Simulation summary

We ran r2SCAN on brannerite-type CdV2O6 (space group C2/m) and found that its magnetic moment per atom is 0.0 μB per atom.
When trigonal ordered K0.5Na0.5TaS2 (space group No. 164) is calculated with r2SCAN, the magnetic moment per atom is 0.0 μB per atom.
When monoclinic NaBeBO3 (space group No. 9) is calculated with r2SCAN+rVV10, the magnetic moment per atom is 0.0 μB per atom.
We ran r2SCAN on hexagonal Ba2Au2GaP (space group No. 187) and found that its magnetic moment per atom is 0.0 μB per atom.
We ran r2SCAN on hexagonal Li2Sm2CuAs3 (space group No. 186) (remark: 4f moments left out) and found that its magnetic moment per atom is 0.0 μB per atom.
When Rh4Ge3Te5 (space group R3) is calculated with r2SCAN, the magnetic moment per atom is 0.0 μB per atom.
When rhombohedral Tl2NiMnO6 (space group No. 146) is calculated with r2SCAN+U, the magnetic moment per atom is 0.5 μB per atom.
We ran r2SCAN+rVV10 on hexagonal AgTa3S6 (space group No. 189) and found that its magnetic moment per atom is 0.0 μB per atom.